Calculated properties

1. CuGa4 [Cmmm]: r2SCAN (remark: metallic, and in good metals electrons carry most of the heat) B/G ratio 4.95, longitudinal acoustic velocity 3.85 km/s, transverse sound velocity 1.53 km/s, mean acoustic wave velocity 1.74 km/s, θ_Debye 201 K, minimum lattice thermal conductivity 0.58 W m⁻¹ K⁻¹
2. Ba5Cd2As4O2 [C2/m]: r²SCAN+rVV10 average Bader volume of Ba 26.3 Å3, average Bader volume of Cd 21.7 Å3, average Bader volume of As 33.0 Å3, average Bader volume of O 17.6 Å3
3. Ba6CeO8 [Fm-3m]: r2SCAN me* (DOS) 21 m0, conduction band effective density of states Nc at 300 K 2.4e+21 per cm³, energy offset of the second conduction band from the first 0.32 eV, hole effective mass mp* 1.3 m0, mh* (DOS) 4.3 m0, hole effective density of states (Nv) at 300 K 2.3e+20 per cm³
4. CrAuSn4 [P4/mcc]: r2SCAN Vzz at the Cr nucleus -1.73 ×10²¹ V/m², asymmetry parameter of the electric field gradient at Cr 0.00, magnitude of the Cr quadrupole coupling constant 6.27 MHz, position of the highest-frequency peak in the chromium NQR spectrum 3.13 MHz, Vzz at the Sn nucleus -13.8 ×10²¹ V/m², asymmetry parameter of the electric field gradient at Sn 0.13
5. Cu3Mn2O8 [P-1]: r²SCAN+U elastic stiffness C45 -6.3 GPa, elastic stiffness C46 1.1 GPa, elastic stiffness C56 -12.2 GPa
6. Zr4AsP2 [Cmcm]: r2SCAN lightness (L*) 75, a* coordinate in CIELAB color space 1, b* 7, C* 7
7. CaCuP2 [Cmcm]: r2SCAN magnitude of the Cu quadrupole coupling constant 11.8 MHz, position of the highest-frequency peak in the copper NQR spectrum 6.70 MHz
8. Li2FeO2 [C2/m]: r²SCAN+U E above hull 66 meV atom⁻¹, ρ_calc 3.78 g/cm^3